Formula; Space group; System; Method; Remark; Result
wurtzite Al0.75Sc0.25N doped with Hf (12.5% of cation sites), charge-compensated by cation vacancies (4.17% of cation sites); -; stress-free, Al28Sc12Hf6N48 SQS supercell, one configuration, monodomain; PBEsol; not checked against measurements; "piezoelectric constant e33 3.43 C/m²; piezoelectric constant e31 -0.71 C/m²; piezoelectric constant e15 -0.16 C/m²; piezoelectric constant e31,f of a clamped film -3.32 C/m²"
alpha-AlF3; -; Fe_Al; DD-RSH-CAM; "less sure for a partly filled d or f shell; the carriers may be the host's own; a charge may not be stable; the host's gap may be too wide; this method missed its lab check"; "transition level above valence band (+3/0) 2.29 eV; transition level below conduction band (+3/0) 13.22 eV"
gaseous BCl3(PH3); -; name: trichloro(phosphine)boron; PBE0-D3(BJ)//ωB97X-D3(BJ); "not checked against measurements; DFT may falsely share the charge between the ion's pieces"; adiabatic ionization energy (the cation is in loosely held pieces) 9.37 eV
Si-I; -; Ti_i, charge +2, spin 1, about C3v symmetry, nucleus: Si with 4 Si at 2.34 to 2.47 Å and 1 Ti at 2.48 Å, 2.48 Å from the atom with the most spin, mean of 3 alike; DD-PBE0 on HSE06 geometries; -; net spin on the atom (in its Voronoi cell) 0.030 electrons
the reaction SiF4* → SiF3* + F* on Mo(110); -; -; r2SCAN+rVV10//rev-vdW-DF2; not checked against measurements; reaction energy (each species adsorbed separately) -1.08 eV
elementary step CN* -> C* + N* on the Co(0001) surface; -; -; optB88-vdW//rev-vdW-DF2; the same calculation in rev-vdW-DF2 missed its lab check; activation barrier from the adsorbed reactant 1.89 eV
amorphous 10:1:1 indium-gallium-zinc oxide; -; O atom (neighbours Ga at 2.05 Å (which has 6 O), In at 2.13 Å (6 O), In at 2.15 Å (5 O), In at 2.19 Å (6 O)), no defects, quench #3; HSE06 ΔSCF on r2SCAN geometries; "not checked against measurements; a learned potential made the glass"; core-level O 1s binding-energy shift (relative to its element's mean in the defect-free film) 0.39 eV
MgO; Fm-3m; Ba_Mg, neutral charge state; PBEsol; -; "distance from Ba to O (the 6 nearest O) 2.34 Å; stretching force constant between Ba and O (the 6 nearest O) 8.8 eV/Å²"
SiClI adsorbed on Si-terminated C49-TiSi2(021) (axes a < c < b); -; -; rev-vdW-DF2; -; "net Bader charge on the adsorbate -0.18 e; work function change on adsorption (one adsorbate per 1.36 nm²) 0.09 eV; highest harmonic wavenumber of the adsorbate 481 cm-1"
MoFCl + O⁻ channel of DEA to gaseous MoOFCl; -; -; PBE0-D3(BJ)//ωB97X-D3(BJ); not checked against measurements; thermochemical threshold energy at 0 K 5.15 eV
holes self-trapped as a peroxide in the +2 charge state in amorphous indium gallium oxide (In:Ga atomic ratio 3:1); -; on atoms within a few Å of an O site of the highest valence state, which started with In bonds of 2.05, 2.14 and 2.19 Å, for EC − EF = 0, perfect film taken as zero; HSE06; "a learned potential made the glass; not checked against measurements, and a related check on crystals missed; one site in one model"; formation energy (charge +2) 2.10 eV
TiC; Fm-3m; H trapped at a vacancy of C, H next to 6 Ti; r2SCAN; -; "vibrational energy ħω of H in the fixed host (lowest of three modes) 99 meV; vibrational energy ħω of H in the fixed host (middle of three modes) 99 meV; vibrational energy ħω of H in the fixed host (highest of three modes) 99 meV"